Computed values

wurtzite ZnO (0001) slab model (space group P63mc, 6 cation layers, no substrate), 2×2 slab, Cl⁻ on the positive side and H⁺ on the negative side, each at a coverage of 3 per 36 Å²; r2SCAN on r2SCAN+rVV10 geometries (remark: not checked against measurements; unsure, as the film's gap is nearly or fully closed in r2SCAN+rVV10; includes the effect of the field from its faces' net charge); slab energy in excess of the bulk crystal and free HCl at 0 K, divided by the total area of both surfaces: 0.408 J m-2; formation energy from bulk wurtzite (P63mc) and free HCl molecules at 0 K: 76.7 meV per cation
polar o-phase (Pca21) Hf0.5Zr0.5O2 (101) film with 8 layers of metal ions and vacuum on both sides, peroxo species formed by adding 1 O to each surface of a 37 Å² cell, c-axis polarization, Hf and Zr occupying alternate cation planes; r2SCAN+rVV10 (remark: not checked against measurements; includes the effect of the field from its faces' net charge; it may have no barrier to the lower form; only metastable); slab energy in excess of the bulk crystal and free O2 at 0 K, divided by the total area of both surfaces: 2.030 J m-2; relative energy ΔE taking the bulk m-phase (P21/c) and isolated O2 at 0 K as zero: 621.4 meV per cation; E_rel with respect to the lowest minimum located for this film: 14 meV per cation
a free-standing (101) film of 5 cation layers cut from polar orthorhombic (Pca21) ZrO2, polar axis c, bare; HSE06 on r2SCAN+rVV10 geometries (remark: not checked against measurements; includes the effect of the field from its faces' net charge; it may have no barrier to the lower form; only metastable); slab energy in excess of the bulk crystal divided by the total area of both surfaces: 1.678 J m-2; energy difference E − Em (m: bulk monoclinic P21/c phase): 839.3 meV per cation
polar o-phase (Pca21) HfO2 (001) film with 6 layers of metal ions and vacuum on both sides, polar direction [001], H2O taken up on top and bottom (1 each per 26 Å² cell), faces identified by the polarization of the freshly cut slab; one-shot HSE06 on r2SCAN+rVV10 orbitals and geometries (remark: not checked against measurements; the film left that phase as it relaxed, and what it became depends on the search); slab energy in excess of the bulk crystal and free H2O at 0 K, divided by the total area of both surfaces: 0.415 J m-2; relative energy ΔE taking the bulk m-phase (P21/c) and isolated H2O at 0 K as zero: 185.1 meV per cation